| formula | symmetry | method | result |
|---|---|---|---|
| MgAu₆In | I4/mmm | DFT (r2SCAN) | imaginary part of the interband dielectric function at 3 eV 8.0; imaginary part of the interband dielectric function at 5 eV 4.4 |
| Cu₃SnO₄ | I4̄2m | r2SCAN+U | imaginary part of the interband dielectric function at 0.5 eV 14; imaginary part of the interband dielectric function at 0.75 eV 15; imaginary part of the interband dielectric function at 1 eV 9.6; imaginary part of the interband dielectric function at 1.25 eV 4.1; imaginary part of the interband dielectric function at 1.5 eV 3.5; imaginary part of the interband dielectric function at 2 eV 2.3 |
| Yb2YSbO6 | P21/c | DFT (r2SCAN) | imaginary part of the interband dielectric function at 0.5 eV 14; imaginary part of the interband dielectric function at 0.75 eV 11; imaginary part of the interband dielectric function at 1 eV 2.9; imaginary part of the interband dielectric function at 1.25 eV 0.30; imaginary part of the interband dielectric function at 1.5 eV 0.00; imaginary part of the interband dielectric function at 2 eV 1.2 |
| Y₂Pt₉In | P4/mmm | DFT (r2SCAN) | imaginary part of the interband dielectric function at 3 eV 15; imaginary part of the interband dielectric function at 5 eV 9.0 |
| B2 NiGa | - | DFT (r2SCAN) | imaginary part of the interband dielectric function at 0.5 eV 0.83; imaginary part of the interband dielectric function at 0.75 eV 0.54; imaginary part of the interband dielectric function at 1 eV 1.1; imaginary part of the interband dielectric function at 1.25 eV 3.1; imaginary part of the interband dielectric function at 1.5 eV 4.3; imaginary part of the interband dielectric function at 2 eV 9.1 |
| Au₅In₆ | C2/m | DFT (r2SCAN) | imaginary part of the interband dielectric function at 3 eV 6.1; imaginary part of the interband dielectric function at 5 eV 2.9 |
| Sc₂Ir₂Ga₃Ge | Cm | DFT (r2SCAN) | imaginary part of the interband dielectric function at 0.5 eV 45; imaginary part of the interband dielectric function at 0.75 eV 33; imaginary part of the interband dielectric function at 1 eV 27; imaginary part of the interband dielectric function at 1.25 eV 22; imaginary part of the interband dielectric function at 1.5 eV 19; imaginary part of the interband dielectric function at 2 eV 17 |
| Ba₂MgGa₇ | P4̄m2 | DFT (r2SCAN) | imaginary part of the interband dielectric function at 0.5 eV 62; imaginary part of the interband dielectric function at 0.75 eV 38; imaginary part of the interband dielectric function at 1 eV 28; imaginary part of the interband dielectric function at 1.25 eV 26; imaginary part of the interband dielectric function at 1.5 eV 23; imaginary part of the interband dielectric function at 2 eV 28 |
| ScTiCoIr | F4̄3m | DFT (r2SCAN) | imaginary part of the interband dielectric function at 3 eV 18; imaginary part of the interband dielectric function at 5 eV 13 |
| SrIn₃Ga | I4mm | DFT (r2SCAN) | imaginary part of the interband dielectric function at 0.5 eV 58; imaginary part of the interband dielectric function at 0.75 eV 21; imaginary part of the interband dielectric function at 1 eV 18; imaginary part of the interband dielectric function at 1.25 eV 25; imaginary part of the interband dielectric function at 1.5 eV 33; imaginary part of the interband dielectric function at 2 eV 28 |
| sudburyite (PdSb) | P63/mmc | DFT (r2SCAN) | imaginary part of the interband dielectric function at 3 eV 8.0; imaginary part of the interband dielectric function at 5 eV 6.3 |
| Sc3Hf5N8 | R-3m | DFT (r2SCAN) | imaginary part of the interband dielectric function at 3 eV 0.68; imaginary part of the interband dielectric function at 5 eV 4.1 |
| Zr₃InC | Cmcm | DFT (r2SCAN) | imaginary part of the interband dielectric function at 0.5 eV 32; imaginary part of the interband dielectric function at 0.75 eV 18; imaginary part of the interband dielectric function at 1 eV 12; imaginary part of the interband dielectric function at 1.25 eV 14; imaginary part of the interband dielectric function at 1.5 eV 16; imaginary part of the interband dielectric function at 2 eV 17 |
| TiNi₁₅Ge₄ | P4/mmm | DFT (r2SCAN) | imaginary part of the interband dielectric function at 3 eV 13; imaginary part of the interband dielectric function at 5 eV 8.5 |
| Ho₂Al | Pnma | DFT (r2SCAN) | imaginary part of the interband dielectric function at 0.5 eV 53; imaginary part of the interband dielectric function at 0.75 eV 41; imaginary part of the interband dielectric function at 1 eV 35; imaginary part of the interband dielectric function at 1.25 eV 34; imaginary part of the interband dielectric function at 1.5 eV 25; imaginary part of the interband dielectric function at 2 eV 18 |
| Mg₂PdIn₅ | Cmcm | DFT (r2SCAN) | imaginary part of the interband dielectric function at 3 eV 6.9; imaginary part of the interband dielectric function at 5 eV 2.5 |